Simulation summary

DFT (LDA) gives Al₃Co₃MoTa (space group Pmm2, #25) (remark: doubtful: it includes the strain energy of another functional's geometry) a heat of formation of -0.2 eV/atom.

DFT-PBEsol gives tetragonal lead(II) titanate (space group P4mm, #99) (applied [110]–[001] shear of +0.75%) (remark: doubtful: it relaxed to a cell whose proportions differ from the given one's by over 8%) a calculated VBM–CBM gap of 1.7 eV.

HSE03 predicts that CuCoO₄ (space group I4₁md, #109) (under 8 GPa pressure) has a calculated VBM–CBM gap of 0.0 eV.

DFT-r2SCAN predicts that Al₃Pt₂ (space group P6₃/mmc, #194) has a lattice parameter along the a axis of 3.912 Å, a c of 12.80 Å, a ρ of 9.222 g/cm3, a ⟨d_NN⟩ of 2.512 Å, a shortest Al–neighbor distance in the first coordination shell of 2.475 Å and a maximum first-shell bond length around aluminum of 2.751 Å. When Al3Pt2 (phase not stated) is measured, the density is 9.862 g/cm³ (phase stable below 1794 K, X-ray).

DFT-PBEsol gives RuNb₅Ge₂ (space group P4̄m2, #115) a lowest zone-center optical phonon frequency (negative if imaginary) of 136.2 1/cm.

DFT-PBEsol predicts that PbTiGeO5 (space group C2/c) (at 16 GPa) has a volume per atom of 12 Å3/atom.

DFT-PBEsol gives CoZrGe (space group Pnma, #62) (under biaxial strain of -0.5% in the (001) plane) a volume per atom of 15 Å3/atom.

DFT-HSE06 predicts that Tl₆Co₅Mn (space group Cmmm, #65) (under biaxial strain of +2% in the (001) plane) has a calculated VBM–CBM gap of 0.0 eV.

DFT (LDA) predicts that AlWTiC (space group P3̄m1, #164) has a N(E) within ~0.2 eV of E_F of 0.333 states/eV per atom.

PET-OMat-S (machine-learned potential) gives NiRb₃H₆ (space group Fm3̄m, #225) (remark: without LO-TO splitting) a top zone-centre optical mode of 1488 1/cm.

DFT-PBEsol predicts that HfFeNiSi2 (space group I-4m2) (remark: without LO-TO splitting) has a top zone-centre optical mode of 531 1/cm.

DFT-PBEsol gives Pu₄SeS₃ (space group Pm3̄m, #221) a calculated VBM–CBM gap of 0.0 eV.